Simulation summary

Compound, Symmetry, System, Method, Remark, Result
HfSiO4, "I41/amd, #141", "B on the Si site, charge 0, spin 1/2, about Cs symmetry, nucleus: Hf with 8 O at 2.11 to 2.33 Å, 3.94 Å from the atom with the most spin", PBEsol on HSE06 geometries, the isotropic part lacks core polarization, isotropic hyperfine coupling constant of ¹⁷⁷Hf -3.96 MHz; axial hyperfine constant b of hafnium-177 with A∥ = a + 2b 0.13 MHz
a-InGaO (In:Ga = 3:1), -, "O atom (bonded to 4 In; 2.97 Å from the defect) at an O vacancy holding one H (charge +1; as H on metal; the missing O was bonded to 2 In and 2 Ga; nearest metals Ga at 2.0 Å, In at 2.1 Å, Ga at 2.3 Å, In at 2.7 Å and Ga at 3.3 Å)", DFT (r2SCAN), "not checked against measurements; a learned potential made the glass; without the cell's charged background, about 0.2 eV higher per unit of positive charge; with the core hole its sign may differ", "O 1s binding energy shift in the initial-state approximation, relative to the O mean in the pristine film 0.12 eV; initial-state contribution to the O 1s binding energy shift, referenced to the same atom with no defect present 0.01 eV"
gaseous InMe3(thf)⁻, -, "doublet, in loosely held pieces, anion of: trimethyl(tetrahydrofuran)indium", ωB97X-D3(BJ), the ion is at best metastable, E_ZPE 6.072 eV
[NbO(OH)(H2O)4]2+ in water, -, "distorted octahedron, spin multiplicity 1", B3LYP-D4/C-PCM with no outer waters, -, highest normal-mode frequency (harmonic) 3836 1/cm
a-InZnO (In:Zn = 1:2), -, "O atom (bonded to 1 In and 3 Zn at 1.93 to 2.16 Å), quenched structure 1, no defects", DFT (r2SCAN), such values missed their lab check; a learned potential made the glass, NQCC C_Q for ¹⁷O -2.31 MHz; asymmetry parameter of the nuclear quadrupole interaction 0.66
solid Mg(C8H21N2Si)2 (C8H21N2Si has SMILES CN(C)CCC[N-][Si](C)(C)C), -, "molecular solid, space group: P-1, formula units per primitive cell: 4", PBE0-D4//rev-vdW-DF2, the same calculation in rev-vdW-DF2 missed its lab check on differences between like compounds, "energy of sublimation in the static-lattice approximation 106.5 kJ/mol; sublimation enthalpy at 298 K, estimated as the static lattice energy magnitude minus 2RT 101.5 kJ/mol; D4 London dispersion contribution to the sublimation energy (no vibrations) 115.7 kJ/mol"
4H-SiC, -, "carbon–silicon divacancy, 4H polytype, charge +1, spin 3/2, on the hexagonal site of C and the hexagonal site of Si, about C3v symmetry, nucleus: C with 4 Si at 1.88 to 1.89 Å, 2.91 Å from the atom with the most spin, mean of 3 alike", hybrid DFT (HSE06), a state with opposed spins is lower; not HSE06's ground state, smallest-magnitude principal component of the carbon-13 HFC tensor 3.87 MHz; intermediate-magnitude principal value of the ¹³C hyperfine tensor 3.96 MHz; principal ¹³C hyperfine coupling constant of largest magnitude 8.65 MHz; core polarisation term of the ¹³C isotropic HFCC -1.51 MHz
gas-phase reaction Si(OCH3)3(CH2CH2CH3) + C6H5OH → Si(OCH3)2(OC6H5)(CH2CH2CH3) + CH3OH, -, "second reactant: a molecular model of a phenolic hydroxyl; surface modeled: an oxidised carbon mask, or a resist", transition-state theory with Eckart tunneling on ωB97M-V//ωB97X-D3(BJ), not checked against measurements, log10 of the ratio of reaction rate to collision rate at 100 °C in the high-pressure limit -19.4; log10 of the ratio of reaction rate to collision rate at 200 °C in the high-pressure limit -16.9; log10 of the ratio of reaction rate to collision rate at 300 °C in the high-pressure limit -15.2; log10 of the ratio of reaction rate to collision rate at 400 °C in the high-pressure limit -14.1
methylated amorphous SiO2 with 2.8 Si-CH3/nm² and 1.4 OH/nm² (model of SiOCH), -, "pivalic acid adsorbed, 1.45 nm² supercell", transition-state theory on rev-vdW-DF2//r2SCAN+rVV10, not checked against measurements; one patch of a glass that a learned potential made; the slab may have a lower form, "Arrhenius activation energy for molecular desorption (250 °C) 0.71 eV; 150 °C rate constant for desorption as the intact molecule, as log10(k/s⁻¹) 9.1; 250 °C rate constant for desorption as the intact molecule, as log10(k/s⁻¹) 10.8; 350 °C rate constant for desorption as the intact molecule, as log10(k/s⁻¹) 11.9; 450 °C rate constant for desorption as the intact molecule, as log10(k/s⁻¹) 12.6"
antipolar Pbca HfO2 (001) slab in vacuum (6 cation layers), -, "Miller indices referred to a 10.0 × 5.2 × 5.0 Å cell, 2 HF adsorbed per 52 Å² surface cell on each side", one-shot HSE06 on r2SCAN+rVV10 orbitals and geometries, not checked against measurements; sensitive to the arrangement of H; the k-mesh can miss a band edge, electron affinity measured from the bulk E_C to the mean of the two surface vacuum levels 2.95 eV
antipolar orthorhombic (Pbca) ZrO2 with Ce on 6.25% of the cation sites, -, "clamped to the polar phase's (001) plane at +1% biaxial strain, in its own lowest orientation, one quasi-random Zr30Ce2O64 cell", r2SCAN+rVV10, -, mean net Bader charge of Ce 2.41 e; mean net Bader charge of Zr 2.69 e; mean net Bader charge of O -1.34 e
gaseous CH, -, name: methylidyne, PBE0-D3(BJ)//ωB97X-D3(BJ), not checked against measurements, vertical ionization potential 10.99 eV; vertical electron affinity EA_v 1.38 eV; vertical photodetachment energy of the anion 1.38 eV
SiH2N(CH3)2* → SiHN(CH3)2* + H* on the Sc/Si-terminated ScSi(010) surface (lattice constants c < a < b), -, -, harmonic transition-state theory on optB88-vdW//rev-vdW-DF2, the same calculation in rev-vdW-DF2 missed its lab check on barriers; the program warned about an electronic state, "log10 of the rate constant of the forward reaction in s⁻¹ at 200 °C 9.2; log10 of the rate constant of the forward reaction in s⁻¹ at 300 °C 9.7; log10 of the rate constant of the forward reaction in s⁻¹ at 400 °C 10.1; log10 of the reverse rate coefficient in s⁻¹ per surface site at 300 °C, for unit coverages of the reacting species 8.3"
gaseous Sn(OH)(dmamp), -, name: (1-dimethylamino-2-methyl-2-propoxo)(hydroxo)tin, r2SCAN-D4//ωB97X-D3(BJ), not checked against measurements, vertical ionization potential 7.90 eV; ionization energy (adiabatic) 7.55 eV; adiabatic electron affinity (AEA) for forming the rearranged anion 0.12 eV; anion VDE (rearranged anion structure) 1.15 eV
first intermediate in the aqueous cleavage of the Si-Si bond of SiH2-SiH2 in the ring SiH2(SiH2)5 (a cluster model of amorphous silicon) by OH⁻, -, "3 further explicit waters, etchant at 1 mol/L, associative path; at this point: adduct", B3LYP-D4/C-PCM, -, length of the Si–Si bond to the leaving group 2.588 Å; Si–O bond distance (new bond) 1.836 Å; angle subtended at the central atom by the added group and the leaving group 177 deg
single gas-phase pair of neutral S and Re atoms, -, best candidate found for the electronic ground state, scalar-relativistic r2SCAN, -, energy separation of the two lowest-lying electronic configurations found at an internuclear distance of 0.25 Å 0.24 eV; energy separation of the two lowest-lying electronic configurations found at an internuclear distance of 0.4 Å 0.39 eV; energy separation of the two lowest-lying electronic configurations found at an internuclear distance of 0.45 Å 0.58 eV; energy separation of the two lowest-lying electronic configurations found at an internuclear distance of 0.5 Å 0.22 eV; energy separation of the two lowest-lying electronic configurations found at an internuclear distance of 0.6 Å 0.69 eV; energy separation of the two lowest-lying electronic configurations found at an internuclear distance of 0.8 Å 0.42 eV
a-Al2O3 surface at a coverage of 7.2 F nm⁻², -, "etch step *AlF2 + *O + HF(g) + H2O(g) → *AlF2-F + *O-H + H2O(g) (HF splitting its H-F bond over AlF2 and O, with H2O as the proton's relay), site whose aluminum atom initially binds F, F, O and O at 1.65, 1.72, 1.79 and 1.82 Å respectively, in-plane cell area 1.11 nm²", r2SCAN+rVV10, "one patch of a glass that a learned potential made; one site of one small amorphous model; other bonds change too; the surface is metastable, as it has a lower form", ZPE correction to the reaction energy (separated reactants → separated products) 0.11 eV
an O vacancy with added Cl near the interface of amorphous HfO2 on amorphous In2O3, -, 1.3 Å into the amorphous In2O3 from interface 1, hybrid DFT (HSE06), one site in one model; a nearby site is lower; a lower state of another sort isn't counted; a lower structure may be missing; not checked against measurements, "energy gain on capture of a free Cl atom (positive if bound), Fermi level at the a-In2O3 valence band maximum -0.96 eV; E_bind of Cl (isolated-atom reference, positive = stable against loss of the atom), E_F at mid-gap of amorphous In2O3 0.06 eV; E_bind of Cl (isolated-atom reference, positive = stable against loss of the atom), E_F at the amorphous In2O3 CBM 1.07 eV"
TiAl3, "I4/mmm, #139", "tetragonal D0_22, Al excess of 0.2 at.%", RPBE + transition-state theory with r2SCAN vibrations, the same calculation in r2SCAN missed its lab check on diffusion in compounds, "activation energy for net-transport (non-tracer) diffusion of Al in the basal plane at 300 °C 2.82 eV; log10[D_Al (cm² s⁻¹)] for net mass transport, not tracer diffusion, at 100 °C, ⊥ c -39.7; log10[D_Al (cm² s⁻¹)] for net mass transport, not tracer diffusion, at 300 °C, ⊥ c -26.4; log10[D_Al (cm² s⁻¹)] for net mass transport, not tracer diffusion, at 400 °C, ⊥ c -22.7"
the gas-phase dissociative electron attachment e⁻ + HfCl2(OtBu) → HfCl(OtBu) + Cl⁻, -, -, r2SCAN-D4//ωB97X-D3(BJ), not checked against measurements; the spin-orbit correction may lower a closed shell slightly too much, 0 K thermochemical threshold energy 1.87 eV
CH3C(CH2)(CH3)N(a) → CH3C(CH2)CH3(a) + N(a) on the Si-terminated (10-12) face of TaSi2, -, -, harmonic transition-state theory on optB88-vdW//rev-vdW-DF2, "the same calculation in rev-vdW-DF2 missed its lab check on barriers; the surface itself rearranges; the barrier may be far too high, as the path may not begin at the reactant's lowest pose", "log10 of the rate constant of the forward reaction in s⁻¹ at 200 °C 6.8; log10 of the rate constant of the forward reaction in s⁻¹ at 300 °C 8.1; log10 of the rate constant of the forward reaction in s⁻¹ at 400 °C 9.0; log10 of the reverse rate coefficient in s⁻¹ per surface site at 300 °C, for unit coverages of the reacting species 9.0"
reaction Al(iPr-amd)I* → AlI* + iPr-amd* on Al/Ni-terminated NiAl(110), -, "iPr-amd: N,N'-diisopropylacetamidinate", harmonic transition-state theory on r2SCAN+rVV10//rev-vdW-DF2, "the same calculation in rev-vdW-DF2 missed its lab check on barriers; the saddle has no imaginary mode on a rigid slab; the barrier may be far too high, as the path may not begin at the reactant's lowest pose; DFT didn't follow the whole path", "log10 of the reverse rate coefficient in s⁻¹ per surface site at 300 °C, for unit coverages of the reacting species 8.7"
reaction Ru(cyclo[C(CH2)CHCHCHCH])(MeCp)* → Ru(MeCp)* + cyclo[C(CH2)CHCHCHCH]* on Ru(0001), -, -, RPBE//rev-vdW-DF2, -, activation energy from the adsorbed reactant 0.11 eV
amorphous In-Ga-Zn oxide (In:Ga:Zn = 2:1:1), -, "O atom (bonded to 2 In, 1 Ga and 1 Zn; 2.33 Å from the defect) at interstitial H (charge -1; as H on metal; nearest metals Zn at 1.5 Å, Ga at 2.1 Å, In at 2.6 Å, In at 3.2 Å and Ga at 3.5 Å)", LAK on r2SCAN geometries, such values missed their lab check; a learned potential made the glass; usually not the lowest form at this charge, NQCC C_Q for ¹⁷O -2.27 MHz
gaseous guan, -, "name: the neutral radical of the N,N'-diisopropyl-2-dimethylamidoguanidinato ligand", ωB97M-V without VV10//ωB97X-D3(BJ), not checked against measurements, mean static electronic polarizability ⟨α⟩ 21.8 Å³
Al, "Fm-3m, #225", "Co-O pair (Co on Al's site and interstitial O), 3.37 Å pair in a 108-site cell, 2 host atoms common to both first shells, O–Al coordination number 4", DFT (r2SCAN), not checked against measurements; too high if the lone guest has a lower state with a moment; may not be converged with the k-mesh, "E_bind (> 0 attractive, < 0 repulsive) 0.037 eV"
"SiH2OH on CsCl-structured RuSi(110), mixed Ru/Si termination", -, -, rev-vdW-DF2, -, "q_ads (Bader) 0.18 e; ΔWF on adsorption, 0.97 nm² per adsorbate 0.16 eV; highest harmonic vibrational frequency of the adsorbate 3667 1/cm"
zinc-blende SiGe, -, "Si monovacancy neighboring H in an interstitial position, an ordered alloy, charge -2, spin 1/2, about Cs symmetry, nucleus: Si with 4 Ge at 2.41 to 2.47 Å, 2.47 Å from the atom with the most spin, mean of 2 alike", hybrid DFT (HSE06), -, atomic spin population (Voronoi partitioning) 0.069 electrons; N_s↑ − N_s↓ in the atom's PAW sphere 0.006 electrons; p contribution to the site's PAW-sphere spin magnetisation 0.021 electrons; N_d↑ − N_d↓ in the atom's PAW sphere 0.002 electrons
HfO2/SiO2 on Si(001) (model 2), -, O atom (bonded to 2 Si at 1.60 to 1.68 Å with an angle of 146°; 3.0 Å from the defect's centre; 1.0 Å into the amorphous SiO2 from the Si/SiO2 interface at the channel's upper face) at a Si dangling bond (backed by three Si) (charge -1; 0.4 Å into the Si from the Si/SiO2 interface at the channel's upper face) in a stack, r2SCAN ΔSCF on HSE06 geometries, atoms' shifts narrowly missed their lab check; one small model of the interface, O 1s core-level shift relative to the mean binding energy inside the defect-free amorphous SiO2 on the channel's upper face -1.44 eV
non-crystalline Ga2O3, -, "Ga atom (bonded to 4 O; 3.96 Å from the defect) at an O vacancy holding one H (charge -1; as H on metal; the missing O was bonded to 4 Ga; nearest metals Ga at 1.2 Å, Ga at 1.5 Å, Ga at 3.2 Å, Ga at 3.4 Å and Ga at 3.4 Å)", HSE06 on r2SCAN geometries, "such values missed their lab check; a learned potential made the glass; metals trap two of the electrons, and in HSE06 such forms are almost never as stable as charge +1", ⁷¹Ga NMR quadrupolar coupling parameter C_Q 13.9 MHz
the reaction AlH2Cl* → AlH2* + Cl* on Mo(110), -, -, r2SCAN+rVV10//rev-vdW-DF2, this method puts whole depositions too far uphill, "surface reaction energy ΔE, each adsorbate in its own cell -0.20 eV"
Ba-doped polar orthorhombic ZrO2 (Pca2₁) with Ba on 6.25% of cation sites and charge-compensating vacancies on 3.12% of O sites, -, "stress-free, one Zr30Ba2O62 SQS, monodomain, 1 = long axis, 3 = polarization direction with fluorite as the nonpolar reference", DFT (LDA), not checked against measurements, elastic modulus C11 356 GPa; elastic modulus C22 316 GPa; elastic modulus C33 321 GPa; elastic modulus C23 105 GPa; elastic modulus C13 114 GPa; elastic modulus C12 139 GPa